| Formula | Symmetry | Case | Functional | Remark | Result |
|---|---|---|---|---|---|
| VS2–ML SnS interface | - | - | r2SCAN+rVV10 with HSE06 band edges | this method failed a lab check: a barrier's change between two contacts, against spectra | φBn 1.79 eV; φBp 0.349 eV |
| BeZnGa4SnGeP8 | Pmn21 | - | r²SCAN | - | magnetic moment per atom 0.0 μ_B/atom |
| ZnGa2O4(110)/BeTe(110) stack | - | - | r2SCAN+rVV10 | - | ideal work of separation 1.48 J/m²; shortest film–substrate distance 1.56 Å; interfacial dipole -0.216 eV |
| Pm-3m BaMoO3(100) on I-4 Ni3P(100), fit 2 | - | - | r2SCAN+rVV10 | - | ideal work of separation 2.04 J/m²; shortest film–substrate distance 1.87 Å; contact potential across the interface -1.74 eV |
| RbBr(100)/ZnAl2S4(100) heterojunction | - | - | r2SCAN+rVV10 with HSE06 band edges | - | VBO (RbBr relative to ZnAl2S4) -0.101 eV; CBO (RbBr relative to ZnAl2S4) 1.85 eV |
| MgBr2(0001)/La2GeI2(0001) heterojunction | - | - | r2SCAN+rVV10 with HSE06 band edges | - | VBO (MgBr2 relative to La2GeI2) -2.82 eV; CBO (MgBr2 relative to La2GeI2) 2.01 eV |
| orthorhombic ThNi2RuBe2(110) surface | Cmmm | spin-restricted | r²SCAN | - | WF 3.1 eV |
| tetragonal TiNi4PtAl2 | I4/mmm | - | r²SCAN | - | density 9.04 g cm⁻³; formation energy with respect to competing phases 31 meV/atom; E_coh per atom 5.17 eV atom⁻¹; DOS(EF) 0.37 per eV per atom |
| ZrSe2(0001)/LaVO4(001) heterojunction | - | - | r2SCAN+rVV10 with HSE06 band edges | - | VBO (ZrSe2 relative to LaVO4) 2.52 eV; CBO (ZrSe2 relative to LaVO4) -1.75 eV |
| Zr3P | Pnma | (001) surface | PBEsol | - | WF 3.7 eV |
| Im-3m W(100) on P6322 CaTa4O11(10-12) | - | - | r2SCAN+rVV10 | - | shortest film–substrate distance 1.96 Å; interfacial dipole 0.707 eV |
| La0.5Y0.5LuO3/La0.5Bi0.5In0.5Lu0.5O3 on La0.5Bi0.5In0.5Lu0.5O3(001) | - | - | a dielectric-dependent hybrid + spin-orbit coupling | this method failed a lab check: barrier for electrons | CBO (La0.5Bi0.5In0.5Lu0.5O3 relative to La0.5Y0.5LuO3) -2.02 eV |
| cubic Mn2VAl | Fm-3m | - | r²SCAN | - | bulk modulus B 106 GPa |
| tetragonal Ba3Cd2Sb2F4 | I4/mmm | - | r2SCAN+rVV10 | - | ΔHf -2.6 eV atom⁻¹ |
| Fm-3m SrO(100) on P3121 Te(10-10), fit 2 | - | - | r2SCAN+rVV10 | - | ideal work of separation 0.442 J/m²; shortest film–substrate distance 2.24 Å; interfacial dipole -1.29 eV |
| hexagonal Zr3W2GaC4 | P6_3/mmc | - | r²SCAN | - | density 9.65 g cm⁻³; formation energy with respect to competing phases 75 meV/atom; E_coh per atom 7.21 eV atom⁻¹; DOS(EF) 0.35 per eV per atom |
| orthorhombic TiTa3V8B8C4 | Cmmm | - | PBEsol | - | density 8.15 g cm⁻³; formation energy with respect to competing phases 38 meV/atom; DOS(EF) 0.52 per eV per atom |
| KZnF3(100)/orthorhombic CsPbBr3(010) stack | - | - | r2SCAN+rVV10 | - | ideal work of separation 0.898 J/m²; shortest film–substrate distance 2.54 Å; interfacial dipole -0.638 eV |
| In2Se3-tet on TeO2 | - | - | r2SCAN+rVV10 with HSE06 band edges | this method failed a lab check: barrier for holes | VBO (TeO2 relative to In2Se3-tet) -1.12 eV |
| hexagonal MoS2(0001)/La2Si2O7(011) stack | - | - | r2SCAN+rVV10 | - | ideal work of separation 0.343 J/m²; shortest film–substrate distance 3.15 Å; interfacial dipole 0.692 eV |
| MgBr2(0001)/Tl2O(0001) stack | - | - | r2SCAN+rVV10 | - | ideal work of separation 0.201 J/m²; shortest film–substrate distance 3.79 Å; interfacial dipole -0.125 eV |
| YNiBi(110)/YPtSb(110) heterojunction | - | - | r2SCAN+rVV10 with HSE06 band edges | - | VBO (YNiBi relative to YPtSb) -0.303 eV; CBO (YNiBi relative to YPtSb) -0.726 eV |
| ZnGa2GeP4 | I-42m | - | r²SCAN | - | bulk modulus B 86 GPa |
| MgO(100)/In4Se3(010) heterojunction | - | - | r2SCAN+rVV10 with HSE06 band edges | - | VBO (MgO relative to In4Se3) -2.10 eV; CBO (MgO relative to In4Se3) 3.97 eV |
| rhombohedral Ta3C2 | R-3m | - | r²SCAN | - | ε_misfit on AlN(0001) (best match with symmetry retained) 0.9 %; minimum coincidence cell area A_min on AlN(0001) for misfit up to 2% 8 Å²; epitaxial strain on AlN(0001) (best simple symmetry-preserving lattice match) 0.9 %; epitaxial strain on AlN(0001) (best simple match) 0.9 % |
| orthorhombic BiMgZnInO6 | Pna2_1 | - | r²SCAN | - | shear modulus 51 GPa; Young modulus 137 GPa |
| RbCl(100)/CsPbF3(110) stack, lattice match 2 | - | - | r2SCAN+rVV10 | - | ideal work of separation 0.276 J/m²; shortest film–substrate distance 2.74 Å; interfacial dipole -0.183 eV |
| Cd0.9375Zn0.0625Se/MgSe heterojunction (substrate: InP(001)) | - | - | HSE06 + spin-orbit coupling | - | CBO (MgSe relative to Cd0.9375Zn0.0625Se) 1.26 eV; VBO (Cd0.9375Zn0.0625Se relative to MgSe) 0.913 eV; theoretical band gap Eg of Cd0.9375Zn0.0625Se 1.36 eV; theoretical band gap Eg of MgSe 3.52 eV |
| Zn2V2O7(110)/triclinic HfZrO4(110) [baddeleyite (110)] heterojunction | - | - | r2SCAN+rVV10 with HSE06 band edges | - | VBO (Zn2V2O7 relative to HfZrO4) -0.389 eV; CBO (Zn2V2O7 relative to HfZrO4) -2.31 eV |
| Fm-3m CdF2(111) on Fm-3m Rb2Se(111) | - | - | r2SCAN+rVV10 with HSE06 band edges | - | VBO (CdF2 relative to Rb2Se) -4.93 eV; CBO (CdF2 relative to Rb2Se) -2.33 eV |
| WSi2/BAs(110) interface | - | - | r²SCAN | - | interface energy per unit area 2.10 J/m² |
| P-3m1 MgCl2(0001) on R3m MoS2(0001) | - | - | r2SCAN+rVV10 with HSE06 band edges | - | VBO (MgCl2 relative to MoS2) -3.27 eV; CBO (MgCl2 relative to MoS2) 2.33 eV |